Q: What does r2SCAN give for Mn₂TiGe (Fm3̄m)?
A: The reflectance (λ = 450 nm) is 50 %, the reflectance (λ = 550 nm) is 48 %, the reflectance (λ = 633 nm) is 54 % and the reflectance (λ = 650 nm) is 55 %.

Q: What does r2SCAN give for YMg₃Rh₈ (R3m)?
A: The reflectance (λ = 450 nm) is 65 %, the reflectance (λ = 550 nm) is 71 %, the reflectance (λ = 633 nm) is 72 % and the reflectance (λ = 650 nm) is 73 %.

Q: What does r2SCAN give for YAu4Zn2Al (R-3m)?
A: The reflectance (λ = 450 nm) is 64 %, the reflectance (λ = 550 nm) is 64 %, the reflectance (λ = 633 nm) is 68 % and the reflectance (λ = 650 nm) is 71 %.

Q: What does r2SCAN give for Mg₅Ag₄Ga (P4/mmm)?
A: The reflectance (λ = 450 nm) is 80 %, the reflectance (λ = 550 nm) is 82 %, the reflectance (λ = 633 nm) is 76 % and the reflectance (λ = 650 nm) is 77 %.

Task: estimate the r2SCAN result for LaCu₂Sn₂ (I4/mmm).
Answer: reflectance (λ = 450 nm) 51 %, reflectance (λ = 550 nm) 51 %, reflectance (λ = 633 nm) 49 % and reflectance (λ = 650 nm) 50 %

Q: What does r2SCAN give for La₃Ru₂ (R3̄c)?
A: The reflectance (λ = 450 nm) is 54 %, the reflectance (λ = 550 nm) is 54 %, the reflectance (λ = 633 nm) is 53 % and the reflectance (λ = 650 nm) is 53 %.

Q: What does r2SCAN+rVV10 give for rock-salt EuS?
A: The reflectance (λ = 450 nm) is 15 %, the reflectance (λ = 550 nm) is 14 %, the reflectance (λ = 633 nm) is 14 % and the reflectance (λ = 650 nm) is 15 %.

Task: estimate the r2SCAN result for ScNi9Ge2 (P4/mmm).
Answer: reflectance (λ = 450 nm) 52 %, reflectance (λ = 550 nm) 62 %, reflectance (λ = 633 nm) 67 % and reflectance (λ = 650 nm) 68 %

Q: What does r2SCAN give for Nb₃Au (P4/mmm)?
A: The reflectance (λ = 450 nm) is 57 %, the reflectance (λ = 550 nm) is 59 %, the reflectance (λ = 633 nm) is 58 % and the reflectance (λ = 650 nm) is 60 %.

Task: estimate the r2SCAN result for MgCu₃ (I4/mmm).
Answer: reflectance (λ = 450 nm) 41 %, reflectance (λ = 550 nm) 71 %, reflectance (λ = 633 nm) 89 % and reflectance (λ = 650 nm) 90 %

Task: estimate the r2SCAN result for BaSrAg₂ (Fm3̄m).
Answer: reflectance (λ = 450 nm) 53 %, reflectance (λ = 550 nm) 33 %, reflectance (λ = 633 nm) 31 % and reflectance (λ = 650 nm) 30 %

Q: What does r2SCAN give for MgTa2B6 (P6/mmm)?
A: The reflectance (λ = 450 nm) is 52 %, the reflectance (λ = 550 nm) is 56 %, the reflectance (λ = 633 nm) is 56 % and the reflectance (λ = 650 nm) is 56 %.

Task: estimate the r2SCAN result for C11b FeAl₂.
Answer: reflectance (λ = 450 nm) 54 %, reflectance (λ = 550 nm) 54 %, reflectance (λ = 633 nm) 52 % and reflectance (λ = 650 nm) 52 %

Task: estimate the r2SCAN+rVV10 result for Sn₄SbAsTe₂ (P2/m).
Answer: reflectance (λ = 450 nm) 77 %, reflectance (λ = 550 nm) 70 %, reflectance (λ = 633 nm) 74 % and reflectance (λ = 650 nm) 75 %

Q: What does r2SCAN give for Pd₆AgBi₂ (C2/m)?
A: The reflectance (λ = 450 nm) is 51 %, the reflectance (λ = 550 nm) is 55 %, the reflectance (λ = 633 nm) is 58 % and the reflectance (λ = 650 nm) is 58 %.

Task: estimate the r2SCAN result for Ba₃Pd₄Al₇ (C2/m).
Answer: reflectance (λ = 450 nm) 41 %, reflectance (λ = 550 nm) 46 %, reflectance (λ = 633 nm) 55 % and reflectance (λ = 650 nm) 57 %

Task: estimate the r2SCAN result for Ti₂MnAg (P4/mmm).
Answer: reflectance (λ = 450 nm) 55 %, reflectance (λ = 550 nm) 54 %, reflectance (λ = 633 nm) 56 % and reflectance (λ = 650 nm) 56 %

Q: What does r2SCAN give for CaIr₆Si₄ (P6̄m2)?
A: The reflectance (λ = 450 nm) is 46 %, the reflectance (λ = 550 nm) is 48 %, the reflectance (λ = 633 nm) is 54 % and the reflectance (λ = 650 nm) is 52 %.

Task: estimate the r2SCAN result for YAu₂Zn₃ (C2/m).
Answer: reflectance (λ = 450 nm) 58 %, reflectance (λ = 550 nm) 60 %, reflectance (λ = 633 nm) 70 % and reflectance (λ = 650 nm) 71 %

Task: estimate the r2SCAN result for IrSb₂ (Pnnm).
Answer: reflectance (λ = 450 nm) 45 %, reflectance (λ = 550 nm) 40 %, reflectance (λ = 633 nm) 41 % and reflectance (λ = 650 nm) 41 %

Q: What does r2SCAN give for MoPd₄Pt₄ (I4/mmm)?
A: The reflectance (λ = 450 nm) is 71 %, the reflectance (λ = 550 nm) is 74 %, the reflectance (λ = 633 nm) is 75 % and the reflectance (λ = 650 nm) is 75 %.

Q: What does r2SCAN give for Hf₂RuPt₅ (Pbam)?
A: The reflectance (λ = 450 nm) is 53 %, the reflectance (λ = 550 nm) is 52 %, the reflectance (λ = 633 nm) is 51 % and the reflectance (λ = 650 nm) is 52 %.

Q: What does r2SCAN give for DyPtGe₂ (Immm)?
A: The reflectance (λ = 450 nm) is 47 %, the reflectance (λ = 550 nm) is 47 %, the reflectance (λ = 633 nm) is 50 % and the reflectance (λ = 650 nm) is 50 %.

Task: estimate the r2SCAN result for Sc4CuC2S (P-6m2).
Answer: reflectance (λ = 450 nm) 51 %, reflectance (λ = 550 nm) 47 %, reflectance (λ = 633 nm) 44 % and reflectance (λ = 650 nm) 43 %